Computed values

K2Te (Fm-3m, No. 225) was studied in PBE+D3(BJ) (remark: doubtful), where its harmonic mean of the directional hole effective masses equals 7.666 m_e.